Calculated properties

Ni4ZnO5, (001) thin film, film thickness ~7 Å, {110}-oriented with respect to the parent cubic axes
functional: PBEsol+U
remark: not the ground state
computed bandgap: 0.00 eV

cubic NaSr4B3N6 (space group #229), Na_i^0, pure-element reservoirs, 28-atom supercell
functional: PET-OMat-S (machine-learned potential)
energy of formation: 3.01 eV

Rb2Au2SeTe (space group Amm2), (010) surface, 3.5 Å film
functional: HSE06
remark: doubtful: the cells may differ in a second way, such as a distortion that only some of them made, so their differences needn't come from the stated change
surface energy γ: 0.16 J/m2

Zr5GeSb3 (space group P63/mcm), Si substituting for Sb, 1 in 12
functional: r2SCAN+D3(BJ)-ATM
N(E) within ~0.4 eV of EF: 0.432 states/eV per atom

trigonal PtNi3Al6 (space group #156), (11-20) slab, thickness t = 4.1 Å
functional: PBEsol
surface energy γ: 1.81 J/m2

monoclinic Pd2InSb (space group #14), (001) slab, thickness t = 12.3 Å
functional: HSE06
computed bandgap: 0.00 eV

tetragonal Nb8Au (space group #139), (110) slab, thickness t = 6.8 Å
functional: HSE06
remark: doubtful: it includes the strain energy of another functional's geometry
surface energy γ: 2.78 J/m2

tetragonal Mg3HfNi4 (space group #123)
functional: PBEsol
formation energy from the elements: -0.21 eV/atom

monoclinic Ca2MnFe3C4 (space group #5)
functional: PET-OMat-S (machine-learned potential)
mean atomic volume: 11.3 Å³ per atom

CdI2-type SiS2 (space group P-3m1), V substituting for Si, 1 in 9
functional: HSE06+D3(BJ)
remark: doubtful: it includes the strain energy of another functional's geometry
substitution energy E_sub: -0.24 eV

orthorhombic Ca2PF (space group #59), (100) slab, thickness t = 9.6 Å
functional: PBEsol
surface energy γ: 1.24 J/m2

SrAu2SiSe4 (space group I222)
functional: HSE06
lattice parameter a: 6.569 Å
unit-cell edge length b: 7.730 Å
lattice parameter c: 8.648 Å
crystallographic density Dx: 6.243 g/cm3
mean nearest-neighbour distance: 2.441 Å
min. internuclear distance: 2.299 Å

Ga6Se5S, Te substituting for Se (site 4 of 5) in a sheet, 1 in 15
functional: r2SCAN
remark: doubtful
E_vac − E_CBM: 3.67 eV

trigonal RbNiInCl6 (space group #149)
functional: r2SCAN
lattice parameter a: 6.399 Å
lattice parameter c: 7.422 Å

monoclinic CdZn5S5Se (space group #8), Se_S^0 (site 4 of 5), pure-element reservoirs, 36-atom supercell
functional: HSE06
remark: doubtful: it includes the strain energy of another functional's geometry
energy of formation: 0.20 eV

ZrV2SnSe8 (space group P2/m), Hf substituting for V (site 1 of 2), 1 in 4
functional: rVV10
lattice parameter a: 6.608 Å
unit-cell edge length b: 3.719 Å
lattice parameter c: 12.00 Å
⟨d⟩ from the doped site to its 6 NNs: 2.700 Å
relative change in volume per atom: 2.361 %

K2TaSnO6 (space group Fm-3m)
functional: PBEsol
lattice parameter a: 8.076 Å

tetragonal RbMnP (space group #129), (100) slab, thickness t = 13.4 Å
functional: HSE12s
N(E) within ~0.2 eV of EF: 0.341 states/eV per atom
spin polarization near the Fermi level: -6.51 %
maximum site-projected spin moment: 4.170 μ_B

rhombohedral Ga3Al4P4As3 (space group #160), Sb_P (site 2 of 4), 1 of 12 replaced
functional: evGW@r2SCAN
computed largest Eg near the Fermi energy: 1.905 eV
computed energy separation between the highest filled and lowest empty states: 1.905 eV

monoclinic Ge13Si3 (space group #8), P_Si (site 2 of 3), 1 of 12 replaced
functional: PBEsol
remark: doubtful
substitution energy E_sub: 0.39 eV

rhombohedral KBiTe2 (space group #166), (10-10) slab, thickness t = 7.8 Å
functional: r2SCAN
work function Φ: 4.18 eV

orthorhombic NbMoSi (space group #62), (001) slab, thickness t = 4.0 Å
functional: PBEsol
surface energy γ: 2.69 J/m2

orthorhombic NbPtAu (space group #63), (010) slab, thickness t = 14.9 Å
functional: mBEEF
N(E) within ~0.2 eV of EF: 0.620 states/eV per atom

orthorhombic Ti2Cl3I3 (space group #38), Cl_I^0 (site 1 of 2), periodic cell with 32 atoms
functional: rVV10
mean radial displacement of the defect's first coordination shell (positive outward): 0.036 Å
largest displacement of a host atom: 0.088 Å